{"formula": "PbHg3TeSe3", "sg": "Cm", "xc": "PET-OMat-S+D3(BJ) (machine-learned potential)", "bulk modulus B [GPa]": 31}
{"formula": "hexagonal gallium aluminum telluride (GaAlTe2)", "sg": "P-6m2", "xc": "r²SCAN+D3(BJ)", "formation energy [eV per atom]": -0.42}